Simulation summary

the gas-phase dissociation ZrCl2(OMe)2 → ZrCl2(OMe) + OCH3 was studied in PBE0-D3(BJ)//ωB97X-D3(BJ) (remark: not checked against measurements), where its bond strength (BDE, 0 K) equals 4.75 eV.
Within rev-vdW-DF2//r²SCAN+rVV10, the reaction OH(surface) + HF(g) → F(surface) + H2O(g) on β-Si₃N₄(0001) with 6.0 OH and 6.0 NH per nm², after replacing 2.0 OH per nm² by F (simulation cell with a 1.50 nm² cross-section parallel to the surface) (remark: not checked against measurements; the starting surface has a lower form) is found to have a cumulative average reaction energy up to this coverage, starting from zero of -0.36 eV and a coverage-averaged reaction energy, 0.7 nm⁻² → this coverage of -0.39 eV.
Within r²SCAN-D4//ωB97X-D3(BJ), the gas-phase dissociative ionization e⁻ + AlCl(OEt) → Al(OEt)⁺ + Cl + 2 e⁻ (remark: not checked against measurements) is found to have a 0 K thermochemical limit for the reaction of 11.67 eV.
Within HSE06, a Si atom (bonded to 3 O at 1.61 to 1.62 Å and 1 S at 2.10 Å; bonded to the added S; 1.7 Å into the amorphous SiO2 from the interface) at an N dangling bond (backed by two Si) with S in place of the N (charge 0; 2.1 Å into the amorphous SiO2 from the interface) in a stack of nitrided SiO2 on Si(001) (remark: one small model of the interface) is found to have a silicon partial atomic charge (IAO scheme, ground state) of 1.58 e.
an isolated pair of neutral Rb and In atoms (lowest electronic state found) was studied in scalar-relativistic r²SCAN, where its excitation energy from the lowest to the next electron configuration found at 0.7 Å equals 0.70 eV, its excitation energy from the lowest to the next electron configuration found at 2 Å equals 0.97 eV, its excitation energy from the lowest to the next electron configuration found at 2.2 Å equals 0.92 eV, its excitation energy from the lowest to the next electron configuration found at 2.4 Å equals 0.67 eV, its excitation energy from the lowest to the next electron configuration found at 2.6 Å equals 0.39 eV and its excitation energy from the lowest to the next electron configuration found at 2.8 Å equals 0.13 eV.
Within r2SCAN, a free-standing 0.64 nm diameter [0001] nanowire of Ru (P63/mmc) (10 atoms per repeat) (remark: not checked against measurements; magnetic here, unlike the bulk, perhaps spuriously) is found to have an excess energy with respect to bulk at 0 K of 1.843 eV atom⁻¹ and a (E − E_bulk)/A at 0 K (A the nominal surface area) of 3.47 J/m^2.
In on Ge's site in GeSi3 (P-4m2) (an ordered alloy) was studied in DD-RSH-CAM, where its shortest In–Si bond length, q = 0 equals 2.52 Å, its off-centre displacement of the In atom at charge 0 equals 0.03 Å, its shortest In–Si bond length, q = -1 equals 2.52 Å and its off-centre displacement of the In atom at charge -1 equals 0.01 Å.
Within rev-vdW-DF2 with spin-orbit coupling, a 5-layer stack of WS2 in AbA CaC AbA BcB CbC stacking (stacking written from the bottom layer up, anion sites capitalized) (remark: not checked against measurements) is found to have a mean electrostatic potential at the atomic positions in layer 2 referenced to that in layer 1 (bottom layer counted first) of 68.0 mV, a mean electrostatic potential at the atomic positions in layer 3 referenced to that in layer 2 (bottom layer counted first) of -60.1 mV, a mean electrostatic potential at the atomic positions in layer 4 referenced to that in layer 3 (bottom layer counted first) of -61.0 mV and a mean electrostatic potential at the atomic positions in layer 5 referenced to that in layer 4 (bottom layer counted first) of -9.1 mV.